Calculated properties

Formula & Theory & Remark & Reaction threshold energy from thermochemistry at 0 K [eV] \\
\hline
gas-phase dissociative ionization e⁻ + SiMe3(NHtBu) → SiMe2(NHtBu)⁺ + CH3 + 2 e⁻ & CCSD(T)//ωB97X-D3(BJ) & not checked against measurements & 9.31 \\